Simulation summary

monoclinic Sn<sub>3</sub>Ge<sub>4</sub>SeTe<sub>6</sub> (space group Cm), biaxially strained by -1% in the (001) plane; DFT-HSE06; calculated direct gap E<sub>g</sub>,dir: 0.592 eV
rhombohedral CdZn<sub>4</sub>S<sub>4</sub>Se (space group R3m), uniaxial [11-20] strain of -3.6%; mBJ; calculated direct gap E<sub>g</sub>,dir: 2.743 eV
LaYO3 (space group P3m1); GW (G0W0 from PBE); calculated direct gap E<sub>g</sub>,dir: 6.083 eV
monoclinic ordered GeS<sub>0.125</sub>Se<sub>0.875</sub> (space group Pm), biaxially strained by -1.5% in the (001) plane; rev-vdW-DF2; calculated direct gap E<sub>g</sub>,dir: 0.407 eV
ZrNBr, sheet, -2% biaxial strain in its plane; DFT-PBEsol; calculated direct gap E<sub>g</sub>,dir: 2.139 eV
orthorhombic ordered Sn<sub>0.5</sub>Ge<sub>0.5</sub>O<sub>2</sub> (space group Cmmm), uniaxial [001] strain of +3%; WC; calculated direct gap E<sub>g</sub>,dir: 0.360 eV
rhombohedral Zn<sub>2</sub>SnGeO<sub>6</sub> (space group R3), biaxially strained by -0.8% in the (10-10) plane; HSE06@PBE; calculated direct gap E<sub>g</sub>,dir: 3.338 eV
WSeTe (space group P-3m1), +2% biaxial strain in the (0001) plane; HSE06@PBE; calculated direct gap E<sub>g</sub>,dir: 1.468 eV